the reaction BHCl* → BH* + Cl* on Ru(0001); rev-vdW-DF2 (remark: not checked against measurements); surface reaction energy ΔE, each adsorbate in its own cell -0.51 eV
amorphous SiO₂ with 4.1 OH/nm², reaction O-H* + CoCp2 → O-Co(C5H5)* + CpH (CoCp2 = bis(cyclopentadienyl)cobalt) at a full inhibitor layer of (dimethylamino)trimethylsilane (bound by SiMe3(NMe2) + H* → SiC3H9* + C2H7N; 2.8 per nm²), 1.45 nm² surface unit cell; r2SCAN+rVV10 (remark: not checked against measurements; one patch of a glass that a learned potential made; the slab has a lower form); net reaction energy with reactants and products at infinite separation 1.01 eV
decomposition of adsorbed BHN(CH₃)₂ to adsorbed N(CH₃)₂ and adsorbed BH on the Mo(110) surface; rev-vdW-DF2 (remark: not checked against measurements); surface reaction energy ΔE, each adsorbate in its own cell 0.45 eV
surface dissociation step C₂H₆(ad) → 2 CH₃(ad) on iridium(111); optB88-vdW//rev-vdW-DF2 (remark: not checked against measurements); surface reaction energy ΔE, each adsorbate in its own cell 0.05 eV
the reaction CH3NH2* → CH3NH* + H* on Hf/N-terminated HfN(100); optB88-vdW//rev-vdW-DF2 (remark: not checked against measurements; the program warned about an electronic state); surface reaction energy ΔE, each adsorbate in its own cell -0.50 eV
NH₂/NH-terminated β-Si₃N₄(0001) (6.0 NH₂/nm², 6.0 NH/nm²), etch step (*N)2(*NH)Si(SH) + HF(g) + H2O(g) → (*N)2(*NH)SiF + H2O(g) + H2S(g) (HF replacing SH, with H2O as the proton's relay), 1.50 nm² supercell; rev-vdW-DF2//r2SCAN+rVV10 (remark: not checked against measurements); reaction energy ΔE_r (free reactants → free products) -0.83 eV; ΔE (separated reactants → adsorbed products) -1.40 eV; ΔE for desorbing both volatile reaction products 0.58 eV
dissociation of adsorbed SiCl₂CH₃ into SiClCH₃* and Cl* on Si-terminated t-WSi₂(112) (tetragonal); r2SCAN+rVV10//rev-vdW-DF2 (remark: not checked against measurements); surface reaction energy ΔE, each adsorbate in its own cell -0.44 eV
clean Cu(111), reaction HfI4 → HfI3* + I* at a full inhibitor layer of butanethiol (bound by BuSH → C4H9S* + ½ H2; 6.1 per nm²), 1.48 nm² surface unit cell; rev-vdW-DF2//r2SCAN+rVV10 (remark: not checked against measurements; a product has no bond to the surface, and might desorb; includes a rearrangement of the surface; the inhibitors move aside, over an unknown barrier); reaction energy with the products still adsorbed, referenced to the separated reactants -0.28 eV
elementary step CH₃C(CH)CH₂* → CH₃CCH₂* + CH* on TiN(100) with mixed N/Ti termination; RPBE//rev-vdW-DF2 (remark: not checked against measurements); surface reaction energy ΔE, each adsorbate in its own cell 1.31 eV
bare W(110), reaction [C2H5O]* + HfI4 → I* + [C2H5O]HfI3 at a full inhibitor layer of ethanol (bound by EtOH → C2H5O* + ½ H2; 6.7 per nm²), less one molecule per cell,, 1.48 nm² cell; optB88-vdW//r2SCAN+rVV10 (remark: not checked against measurements; the reference layer relaxed to a lower form; the separated products may be too high); net reaction energy with reactants and products at infinite separation -0.83 eV
*CH₂N → *CH₂ + *N on the Co/Si-terminated CoSi(100) facet; r2SCAN+rVV10//rev-vdW-DF2 (remark: not checked against measurements; the energy of spin polarization is rev-vdW-DF2's; the slab's lower magnetic state isn't used); surface reaction energy ΔE, each adsorbate in its own cell 0.30 eV
the reaction Ni(CH2CHCH2)* → Ni(CH2CHCH)* + H* on Si-terminated NiSi2(111); r2SCAN+rVV10//rev-vdW-DF2 (remark: this method puts whole depositions too far uphill); surface reaction energy ΔE, each adsorbate in its own cell 0.84 eV
decomposition of adsorbed OCCHCO to adsorbed CHCO and adsorbed CO on the Co(0001) surface; RPBE//rev-vdW-DF2 (remark: not checked against measurements); surface reaction energy ΔE, each adsorbate in its own cell -0.91 eV
bare α-Al2O3(0001), etch step *OH + *OH → *O + H2O(g) (H2O forming from OH and a neighbouring OH; once the site has reacted with 2 HF), 1.37 nm² cell; ωB97M-V//r2SCAN+rVV10 (remark: not checked against measurements; the initial surface may have a lower form); reaction energy to the separated products 2.91 eV; reaction energy with the products still adsorbed 1.55 eV
amorphous HfO₂ with 6.7 OH/nm², reaction O-H* + HfCpCl3 → O-Hf(C5H5)Cl2* + HCl (HfCpCl3 = trichloro(cyclopentadienyl)hafnium) at a full inhibitor layer of bis(dimethylamino)dimethylsilane (bound by SiMe2(NMe2)2 + H* → SiC4H12N* + C2H7N; 1.7 per nm²), less one molecule per cell,, 1.19 nm² surface unit cell; r2SCAN+rVV10 (remark: not checked against measurements; one patch of a glass that a learned potential made); reaction energy with the products still adsorbed, referenced to the separated reactants -0.83 eV
the reaction CH3C(CH)CH* → CH3C(C)CH* + H* on Al/Sc-terminated Al3Sc(111); RPBE//rev-vdW-DF2 (remark: not checked against measurements); surface reaction energy ΔE, each adsorbate in its own cell 0.58 eV
the reaction N(CH3)2* → CH3NCH2* + H* on Ni/Si-terminated NiSi(111); RPBE//rev-vdW-DF2 (remark: not checked against measurements); surface reaction energy ΔE, each adsorbate in its own cell -0.34 eV
amorphous WO3 with 4.1 OH per nm² (a model of tungsten's native oxide), reaction O-H* + Ru(PhEt)(Et-chd) → O-Ru(Et-chd)(PhEt·H)* (Ru(PhEt)(Et-chd) = (1-ethyl-1,4-cyclohexadiene)(ethylbenzene)ruthenium), 1.46 nm² cell; r2SCAN+rVV10 (remark: not checked against measurements; one patch of a glass that a learned potential made; the path runs on past a lower product); reaction energy with the products still adsorbed, referenced to the separated reactants -1.27 eV
splitting of adsorbed SiBr₂I into adsorbed SiBr₂ and one iodine adatom on the silicon-terminated (210) face of TiSi (axis lengths b < c < a); r2SCAN+rVV10//rev-vdW-DF2 (remark: not checked against measurements); surface reaction energy ΔE, each adsorbate in its own cell -0.11 eV
Si0.5Ge0.5(100), with OH on each dimer's Si and H on its Ge, on alternate sides of the row, etch step (*Ge)(*GeH)(*Si)Si(OH) + HBr(g) → (*Ge)(*GeH)SiBr(OH) + *SiH (HBr breaking the Si-Si back bond), at the Si that starts bonded to O at 1.66, Si at 2.36, Ge at 2.40 and Ge at 2.47 Å, whose 2.36 Å bond breaks, 1.22 nm² cell; RPBE//r2SCAN+rVV10 (remark: not checked against measurements; one random arrangement of the alloy; other bonds change too); relative energy of the product (separated reactants = 0) -0.11 eV
surface decomposition of CH₂N* to HCN* + H* on the Si termination of Mo₅Si₃(110); rev-vdW-DF2 (remark: not checked against measurements); surface reaction energy ΔE, each adsorbate in its own cell 0.43 eV
bare Ta(110), reaction HfCl4 → HfCl2* + Cl* + Cl* (in which further bonds part too), 1.23 nm² cell; rev-vdW-DF2//r2SCAN+rVV10 (remark: not checked against measurements; other bonds change too); energy of the adsorbed products relative to the separated reactants, with surface annealing -3.05 eV
ZrO₂ in non-crystalline form, reaction Zr-O + HCl → Zr-Cl + H-O of one molecule with one Zr-O bond, lowest identified by screening such bonds; rev-vdW-DF2 on r2SCAN+rVV10 geometries (remark: the same calculation in r2SCAN+rVV10 missed its lab check on reaction energies; a learned potential made the glass; the search is unsure in glasses with a metal; includes a lasting rearrangement of the glass); reaction energy ΔE referenced to the isolated molecule and the bare glass, negative if favorable -0.59 eV
CH₃CH(CH₃)NCHCNC(CH₃)CH₃* + O* → CH₃CH(CH₃)NCHCNC(CH₂)CH₃* + OH* step on the (111) surface of Ni; r2SCAN+rVV10//rev-vdW-DF2 (remark: not checked against measurements; its magnetic state may differ from rev-vdW-DF2's); surface reaction energy ΔE, each adsorbate in its own cell 0.03 eV
the reaction Mo(NH2)F* → Mo(HF)(NH)* on Mo/N-terminated β-Mo2N(001); rev-vdW-DF2 (remark: this method puts whole depositions too far uphill); surface reaction energy ΔE, each adsorbate in its own cell 2.07 eV
reaction cod* + O* → cyclo[CCH2CH2CHCHCH2CH2CH]* + OH* on Rh(211), cod: 1,5-cyclooctadiene; r2SCAN+rVV10//rev-vdW-DF2 (remark: not checked against measurements; the slab's lower magnetic state isn't used); surface reaction energy ΔE, each adsorbate in its own cell -0.44 eV
the reaction Ta(NH)I4* → Ta(HI)NI3* on N-terminated ε-TaN(10-11); rev-vdW-DF2 (remark: this method puts whole depositions too far uphill); surface reaction energy ΔE, each adsorbate in its own cell 2.20 eV
reaction cyclo[C(CC)CCHCHCH]* → cyclo[CCCHCHCH]* + C2* on Al/Ir-terminated IrAl(110); r2SCAN+rVV10//rev-vdW-DF2 (remark: not checked against measurements); surface reaction energy ΔE, each adsorbate in its own cell 0.23 eV
CCC* dissociation into C2* and C* on the Al/Ni-terminated NiAl(110) surface; RPBE//rev-vdW-DF2 (remark: not checked against measurements); surface reaction energy ΔE, each adsorbate in its own cell -0.28 eV
Ti(CH₃)Cl₃ dissociation into TiCl₃ and CH₃ on the Al-terminated (110) surface of γ-TiAl; rev-vdW-DF2 (remark: this method puts whole depositions too far uphill); surface reaction energy ΔE, each adsorbate in its own cell 0.44 eV
fragmentation of surface-bound CH₃NH into surface-bound CH₃ and NH on the silicon-terminated (101̄1) face of MoSi₂ in its hexagonal form; optB88-vdW//rev-vdW-DF2 (remark: not checked against measurements); surface reaction energy ΔE, each adsorbate in its own cell -0.35 eV